At the GGA-PBEsol level, cubic aluminum indium selenide (AlIn3Se4) in Pm-3m (remark: doubtful: the cell and its end members may not have kept one structure) shows an energy relative to the composition-weighted average of InSe and AlSe in their Fm-3m forms of 35.21 meV atom⁻¹.